Relaxed structures from a DFT study of one Nb atom on free-standing monolayer 1H-MoS2 with O in place of both S atoms of one column

They can include metastable forms and reference structures, such as a clean host or a free molecule. Learned potentials proposed many of the starting structures, and made any amorphous part.

A slab (Mo27NbO2S52, net moment 3 μB), relaxed in r2SCAN+rVV10:
82
Lattice="14.2758 8.2421 0 -14.2758 8.2421 0 0 0 17" pbc="T T F"
S -4.758 2.746 6.509
S -1.537 2.79 6.506
S -9.547 5.511 6.528
S -6.354 5.506 6.509
S -3.17 5.509 6.519
S 6.342 5.491 6.541
S -1.585 8.246 6.54
S 1.574 8.233 6.542
S 4.739 8.227 6.524
S 7.92 8.232 6.519
S 11.092 8.179 6.507
S -7.953 8.256 6.528
S -4.756 8.267 6.524
S -6.344 11.004 6.542
S 3.149 11.001 6.528
S 6.33 10.99 6.509
S 1.556 2.652 6.623
S 4.737 2.751 6.559
S 0.011 5.475 6.562
S 3.155 5.455 6.561
S -11.19 8.266 6.597
S -3.148 11.023 6.56
S -0.014 11.005 6.558
S -4.737 13.737 6.562
S -1.52 13.809 6.622
S 1.522 13.798 6.597
O -0.06 0.033 7.277
Mo -1.733 1.002 8.053
Mo 3.164 3.635 8.14
Mo -6.353 3.667 8.059
Mo -3.179 3.677 8.07
Mo 0.012 3.665 8.148
Mo 6.341 3.665 8.103
Mo -11.109 6.413 8.122
Mo -7.941 6.414 8.073
Mo -4.766 6.425 8.067
Mo -1.59 6.412 8.095
Mo 1.585 6.407 8.111
Mo 4.749 6.402 8.095
Mo 7.928 6.412 8.096
Mo -9.522 9.164 8.11
Mo -6.35 9.164 8.083
Mo -3.17 9.17 8.094
Mo -0.004 9.159 8.102
Mo 3.164 9.159 8.083
Mo 6.328 9.156 8.068
Mo 9.502 9.155 8.07
Mo -4.757 11.908 8.111
Mo -1.567 11.925 8.14
Mo 1.578 11.905 8.11
Mo 4.75 11.911 8.073
Mo -3.168 14.64 8.148
Mo -12.744 9.096 8.217
Mo 0.026 14.728 8.216
S -4.778 2.758 9.615
S -9.505 5.487 9.646
S -6.349 5.495 9.618
S -3.197 5.505 9.629
S -7.923 8.236 9.641
S -4.765 8.246 9.635
S 4.752 8.245 9.636
S 7.91 8.257 9.63
S 3.181 10.985 9.641
S 6.342 10.992 9.618
S 1.582 2.7 9.727
S -1.6 2.806 9.717
S -0.003 5.521 9.675
S 3.173 5.492 9.669
S 6.341 5.501 9.653
S 9.493 5.483 9.675
S -11.06 8.244 9.688
S -1.595 8.242 9.652
S 1.59 8.249 9.653
S 11.048 8.224 9.718
S -9.503 10.987 9.674
S -6.349 10.982 9.653
S -3.17 10.99 9.668
S 0.009 10.977 9.673
S 1.605 13.697 9.687
S -1.548 13.762 9.726
O 0.492 16.198 9.76
Nb -0.981 0.568 10.494

A slab (Mo27NbO2S52, net moment 3 μB), relaxed in r2SCAN+rVV10:
82
Lattice="14.2758 8.2421 0 -14.2758 8.2421 0 0 0 17" pbc="T T F"
S -6.348 5.477 6.216
S -3.166 5.453 6.239
S 3.164 5.453 6.239
S 6.346 5.477 6.216
S -11.187 8.24 6.234
S -7.96 8.229 6.216
S -4.76 8.218 6.218
S -1.586 8.209 6.227
S 1.584 8.209 6.227
S 4.758 8.218 6.218
S 7.958 8.229 6.216
S 11.185 8.24 6.234
S -9.534 10.966 6.226
S -6.343 10.97 6.209
S -3.157 10.984 6.21
S -0.001 10.972 6.213
S 3.154 10.984 6.21
S 6.341 10.97 6.209
S 9.532 10.966 6.226
S -4.739 13.728 6.208
S 4.737 13.728 6.208
S -1.537 13.769 6.219
S 1.534 13.769 6.219
S -1.547 2.666 6.303
S 1.544 2.666 6.303
S -0.001 5.426 6.296
O -0.001 16.456 6.629
Mo -3.184 3.627 7.802
Mo 3.182 3.627 7.803
Mo -7.948 6.393 7.766
Mo -4.764 6.386 7.78
Mo -1.607 6.391 7.801
Mo 1.605 6.391 7.801
Mo 4.762 6.386 7.781
Mo 7.946 6.393 7.766
Mo -12.812 9.035 7.812
Mo 12.81 9.035 7.812
Mo -9.55 9.137 7.781
Mo -6.355 9.139 7.766
Mo -3.172 9.15 7.77
Mo -0.001 9.142 7.779
Mo 3.17 9.15 7.77
Mo 6.353 9.139 7.766
Mo 9.547 9.137 7.781
Mo -7.926 11.882 7.77
Mo -4.749 11.893 7.762
Mo -1.569 11.909 7.768
Mo 1.567 11.909 7.768
Mo 4.747 11.893 7.762
Mo 7.923 11.882 7.77
Mo -3.147 14.639 7.772
Mo 3.145 14.639 7.772
Mo -0.001 14.759 7.785
Mo -0.001 3.61 7.857
O -0.001 16.428 8.98
S -6.362 5.476 9.325
S 6.36 5.476 9.325
S -11.151 8.205 9.341
S -7.948 8.222 9.324
S -4.766 8.23 9.323
S -1.598 8.246 9.338
S 1.596 8.246 9.338
S 4.764 8.23 9.323
S 7.946 8.222 9.324
S 11.149 8.206 9.341
S -9.495 10.96 9.34
S -6.335 10.97 9.32
S -3.162 10.99 9.32
S -0.001 10.983 9.327
S 3.16 10.99 9.32
S 6.333 10.97 9.32
S 9.492 10.96 9.34
S -4.744 13.72 9.322
S 4.742 13.72 9.322
S -1.544 13.756 9.328
S 1.542 13.756 9.328
S -3.191 5.468 9.352
S 3.188 5.468 9.352
S -1.672 2.6 9.454
S 1.669 2.6 9.454
S -0.001 5.573 9.458
Nb -0.001 3.613 10.792

A slab (Mo27NbO2S52, net moment 3 μB), relaxed in r2SCAN+rVV10:
82
Lattice="14.2758 8.2421 0 -14.2758 8.2421 0 0 0 17" pbc="T T F"
S -1.554 2.744 6.001
S -9.529 5.502 6.044
S -6.352 5.492 6.047
S -3.174 5.482 6.043
S 0 5.482 6.044
S 9.517 5.496 6.048
S -7.965 8.244 6.05
S -1.594 8.239 6.047
S 1.58 8.238 6.047
S 11.122 8.225 6.018
S -0.013 10.997 6.043
S 3.16 10.995 6.043
S 6.338 10.985 6.047
S 9.517 10.975 6.044
S -1.592 13.762 6.018
S 1.599 13.767 6.001
S 1.546 2.661 6.053
S 4.734 2.734 6.05
S 3.156 5.465 6.05
S 6.337 5.49 6.052
S -4.769 8.24 6.051
S 4.752 8.235 6.051
S 7.943 8.248 6.055
S -11.199 8.251 6.053
S -6.353 10.986 6.052
S -3.162 10.997 6.054
O 14.254 8.23 6.487
Mo -1.527 0.887 7.537
Mo 0.005 14.719 7.537
Mo 1.444 0.834 7.639
Mo -3.165 3.638 7.588
Mo -0.004 3.637 7.595
Mo 3.143 3.624 7.605
Mo 6.33 3.655 7.605
Mo -7.945 6.41 7.601
Mo -4.761 6.401 7.601
Mo -1.589 6.4 7.598
Mo 1.578 6.399 7.601
Mo 4.744 6.397 7.605
Mo 7.932 6.411 7.606
Mo 11.115 6.418 7.589
Mo -9.566 9.153 7.605
Mo -6.364 9.153 7.605
Mo -3.177 9.158 7.606
Mo -0.006 9.158 7.601
Mo 3.163 9.161 7.602
Mo 6.342 9.155 7.606
Mo 9.539 9.164 7.609
Mo -4.758 11.907 7.606
Mo -1.571 11.921 7.608
Mo 1.567 11.926 7.588
Mo 4.748 11.909 7.598
Mo 7.928 11.9 7.601
Mo 3.148 14.663 7.595
S -1.559 2.684 9.135
S 1.544 13.793 9.135
S 1.543 2.676 9.161
S 4.735 2.734 9.161
S -4.755 2.753 9.154
S -6.352 5.493 9.155
S -3.169 5.471 9.15
S -0.004 5.477 9.153
S 3.154 5.467 9.157
S 6.336 5.49 9.159
S 9.525 5.5 9.154
S -11.188 8.241 9.161
S -7.965 8.24 9.157
S -4.769 8.236 9.157
S -1.591 8.234 9.157
S 1.58 8.237 9.155
S 4.747 8.237 9.157
S 7.937 8.246 9.157
S 11.178 8.243 9.181
S -6.354 10.985 9.159
S -3.167 10.994 9.157
S 0.006 10.99 9.154
S 3.153 11.005 9.15
S 6.335 10.99 9.157
S 4.741 13.743 9.153
S -1.549 13.801 9.18
Nb 13.677 7.896 9.807
O 0.458 0.267 10.999

A slab (Mo27NbO2S52, net moment 3 μB), relaxed in r2SCAN+rVV10:
82
Lattice="14.2758 8.2421 0 -14.2758 8.2421 0 0 0 17" pbc="T T F"
S 1.851 13.61 6.84
S -1.621 2.978 6.899
S -9.377 5.438 6.931
S 3.108 5.423 6.947
S 6.24 5.41 6.931
S -6.265 5.49 6.946
S -3.147 5.797 6.853
S 7.75 8.11 6.864
S 10.94 8.148 6.914
S -11.071 8.179 6.947
S -7.911 8.217 6.938
S 4.709 8.174 6.938
S 1.584 8.255 6.938
S -4.749 8.355 6.94
S -1.549 8.383 6.933
S -9.572 10.927 6.942
S 3.264 10.928 6.938
S 6.42 10.947 6.947
S -6.393 10.973 6.937
S 0.045 11.06 6.946
S -4.9 13.652 6.875
S 1.517 2.604 6.958
S -4.633 2.706 7.011
S -0.004 5.55 6.951
S -3.133 11.088 6.951
S -1.47 13.92 7.008
O 0.284 16.219 7.297
Mo -2.824 1.732 8.499
Mo 3.107 3.573 8.499
Mo -6.28 3.652 8.499
Mo 0.011 3.696 8.499
Mo -3.104 4.154 8.499
Mo 4.691 6.339 8.499
Mo 7.808 6.318 8.498
Mo 10.843 6.262 8.498
Mo -7.845 6.389 8.5
Mo 1.569 6.425 8.5
Mo -4.727 6.537 8.5
Mo -1.573 6.579 8.5
Nb 12.935 7.832 8.497
Mo 9.196 8.928 8.498
Mo -12.696 8.99 8.499
Mo -9.505 9.104 8.5
Mo 3.18 9.118 8.5
Mo 6.294 9.087 8.499
Mo -6.36 9.177 8.5
Mo 0.037 9.236 8.5
Mo -3.145 9.264 8.5
Mo -7.997 11.85 8.499
Mo -4.811 11.896 8.499
Mo 1.711 11.869 8.5
Mo 4.85 11.855 8.5
Mo -1.521 11.999 8.499
Mo 0.501 14.497 8.499
Mo 3.33 14.559 8.5
O 0.283 16.22 9.698
S 1.517 2.604 10.041
S -4.633 2.704 9.986
S -0.004 5.549 10.048
S -3.134 11.088 10.048
S -1.472 13.921 9.989
S -1.621 2.977 10.099
S -9.377 5.438 10.069
S 3.109 5.423 10.052
S 6.241 5.41 10.066
S -6.265 5.489 10.053
S -3.147 5.796 10.146
S 7.751 8.109 10.131
S 10.94 8.147 10.08
S -11.072 8.179 10.052
S -7.911 8.217 10.062
S 4.71 8.174 10.06
S 1.584 8.255 10.061
S -4.749 8.355 10.06
S -1.549 8.383 10.067
S -9.572 10.928 10.057
S 3.264 10.928 10.061
S 6.42 10.946 10.052
S -6.393 10.974 10.061
S 0.044 11.061 10.054
S -4.9 13.653 10.121
S 1.85 13.611 10.16

A slab (Mo27NbO2S52, net moment 3 μB), relaxed in r2SCAN+rVV10:
82
Lattice="14.2758 8.2421 0 -14.2758 8.2421 0 0 0 17" pbc="T T F"
O 0.715 0.413 6.518
S 1.631 2.873 7.165
Nb 13.547 7.822 7.17
S -10.973 8.219 7.165
S 11.048 8.227 7.22
S -1.627 13.696 7.219
S -1.689 2.831 7.265
S 4.788 2.765 7.285
S -6.342 5.495 7.34
S -3.205 5.54 7.341
S -0.02 5.544 7.296
S 3.183 5.527 7.304
S 6.343 5.499 7.332
S 9.483 5.475 7.319
S -7.898 8.236 7.304
S -4.77 8.247 7.348
S -1.598 8.249 7.345
S 1.587 8.246 7.34
S 4.757 8.231 7.348
S 7.903 8.251 7.339
S 3.195 10.94 7.341
S -6.342 10.987 7.332
S -3.18 10.961 7.338
S 6.344 10.977 7.345
S 1.605 13.607 7.265
S 4.789 13.696 7.296
S -4.783 2.786 7.356
S 0.02 10.95 7.356
Mo 1.598 0.923 8.48
Mo -0.02 3.665 8.784
Mo 3.163 3.664 8.812
Mo 11.071 6.39 8.846
Mo -9.522 9.15 8.812
Mo 3.162 14.636 8.784
Mo -1.829 1.124 8.877
Mo -3.195 3.737 8.911
Mo 6.342 3.662 8.878
Mo -7.936 6.413 8.87
Mo -4.778 6.43 8.911
Mo -1.603 6.422 8.892
Mo 1.585 6.406 8.87
Mo 4.756 6.397 8.894
Mo 7.925 6.412 8.89
Mo -0.002 9.139 8.906
Mo 3.18 9.133 8.911
Mo -6.359 9.163 8.894
Mo -3.185 9.152 8.907
Mo 6.333 9.152 8.907
Mo 9.494 9.169 8.879
Mo -4.762 11.9 8.89
Mo -1.59 11.879 8.879
Mo 1.638 11.851 8.911
Mo 4.759 11.886 8.892
Mo 7.913 11.914 8.906
Mo 0.055 14.339 8.877
O 14.178 8.187 9.17
S 1.532 2.586 10.237
S -11.271 8.277 10.238
S 4.719 2.725 10.391
S 3.15 5.447 10.422
S -9.551 5.526 10.395
S 0.01 5.452 10.395
S 6.341 5.482 10.448
S 9.519 5.496 10.435
S -7.985 8.248 10.422
S 11.078 8.223 10.438
S -6.359 10.994 10.448
S -1.617 13.723 10.439
S -4.771 2.757 10.453
S -1.538 2.836 10.482
S -6.376 5.508 10.457
S -3.186 5.539 10.477
S -1.593 8.234 10.463
S 1.582 8.21 10.457
S 4.759 8.213 10.467
S 7.932 8.249 10.452
S -4.784 8.258 10.467
S -3.168 10.987 10.452
S 0.002 10.975 10.453
S 3.203 10.957 10.477
S 6.334 10.989 10.463
S 1.685 13.736 10.482
